Compound  Space group  System  Method  Remark  M_tot per cell [μ_B]  Maximum spin magnetic moment on a single atom [μ_B]
cubic Cs2SnBr6  -  Se at the Br position, with 16.7% selenium  revPBE+D3(BJ)  -  1  0.478
LaYAl2O6  #155  Hf at the Y position, on 1 of 4 sublattice sites  DFT (PBEsol)  doubtful: the moment doesn't fit the electron count, so bands are partly filled on this k-mesh  0.853  0.377
O3-NaCoO2  -  neutral Na vacancy, 28-atom supercell  DFT (PBEsol)  -  1  0.119
Cd2SeTe  #156  Bi at the Te position, on 1 of 9 sublattice sites  DFT (PBE)  doubtful  0.005  0.000
RbCuTe  #129  Zn at the Cu position, doped with 25% zinc and biaxially strained by +1% in the (001) plane  HSEsol  doubtful  0.250  0.071
Ga4GeS8  #12  As at the S position (next to 2 Ga and 1 Ge), on 1 of 24 sublattice sites  RPBE  -  1  0.542
BiSbS3  -  Ti at the Bi position in a sheet, on 1 of 4 sublattice sites  DFT-LDA  doubtful: the moment doesn't fit the electron count, so bands are partly filled on this k-mesh  0.778  0.509
InGaS2  #186  Zn at the In position, on 1 of 8 sublattice sites  PBE+D3(BJ)  doubtful: the moment doesn't fit the electron count, so bands are partly filled on this k-mesh  0.549  0.048
Zn2SnGeO6  R3  neutral Sn vacancy, 40-atom cell  DFT (PBEsol)  -  4.002  0.327
Cd6SSe5  #146  Sb at the Cd position (site 3 of 4), on 1 of 12 sublattice sites  DFT (r2SCAN)  doubtful: the moment doesn't fit the electron count, so bands are partly filled on this k-mesh  0.778  0.195
Mo2SSe3  #156  Sb at the Se position (site 1 of 3), on 1 of 12 sublattice sites  PBE+D3(BJ)  doubtful  0.473  0.058
L21 NbFe2Al  -  neutral Nb vacancy, 32-atom supercell  LAK  doubtful: the moment doesn't fit the electron count, so bands are partly filled on this k-mesh  36.29  2.818
MoSSe  -  As substituting for S in a sheet, 25% As  revTPSS  doubtful  0.274  0.055
InNbO4  #13  Sn at the Nb position, on 1 of 4 sublattice sites  DFT (PBEsol)  -  1  0.164
HfSiC2  #160  As at the C position (next to 1 Hf and 3 Si), on 1 of 14 sublattice sites  DFT-LDA  doubtful  0.477  0.031
Na4SnO4  #2  neutral Sn vacancy, 36-atom supercell  RPBE  -  4  0.984
WMo3S8  #25  neutral native Mo interstitial, 24-atom supercell  r2SCAN+rVV10  doubtful: the moment doesn't fit the electron count, so bands are partly filled on this k-mesh  0.708  0.327
Mo4SSe7  #156  neutral Mo vacancy (site 2 of 4), 36-atom supercell  PBE+D2  doubtful: the moment doesn't fit the electron count, so bands are partly filled on this k-mesh  0.749  0.097
CdHgCa2S4  #156  P at the S position (next to 1 Ca and 3 Cd), with 25% phosphorus  HSEsol  doubtful  0.000  0.000
TlGaSeTe  #187  Cd at the Ga position, on 1 of 8 sublattice sites  PBE+D3(BJ)  doubtful  0.307  0.013
K2MgZnF6  #225  Tl at the Mg position, with 25% thallium  DFT (r2SCAN)  -  1  0.199
GeSi5N8  #6  neutral N vacancy (site 2 of 8), 28-atom supercell  DFT (r2SCAN)  -  1  0.076
BaS2  C2/c  As substituting for S, 25% As  DFT-LDA  doubtful  0.129  0.029
Mg3ZnS4  #187  In at the Zn position, on 1 of 4 sublattice sites  DFT (r2SCAN)  doubtful: the moment doesn't fit the electron count, so bands are partly filled on this k-mesh  0.555  0.172
Mo2SeTe3  #156  neutral Se vacancy, 24-atom supercell  rev-vdW-DF2  -  0.022  0.006
In3P2As  #156  Cd at the In position (next to 3 As and 1 P), on 1 of 12 sublattice sites  DFT (PBEsol)  doubtful  0.210  0.047
alpha-cristobalite SiO2  -  B at the Si position, on 1 of 8 sublattice sites  PBE+D3  -  1  0.253
LiAg3O2  #72  neutral Li vacancy, 24-atom supercell  PBEsol+D3  doubtful  0.000  0.000
Li2CdMn3O8  #166  Mg at the Li position, on 1 of 4 sublattice sites  LDA+U  -  19  3.136
LiF2H  #166  O at the F position, on 1 of 16 sublattice sites  optB86b-vdW  -  1  0.697
TiSiO4  #5  N at the O position (site 1 of 2), biaxial ε∥ = +0.5% in (110) ({100} in cubic indices), 4.17% N  DFT (PBE)  -  1  0.528
BaSi6N8  Imm2  C substituting for N (site 1 of 3), 12.5% C  r2SCAN+D4  -  1  0.338